* TiMgN₂ in I-42d, #122: r²SCAN bulk elastic modulus 151 GPa
* TiGa₂ZnN₄ in I-42m, #121: r²SCAN+rVV10 bulk elastic modulus 189 GPa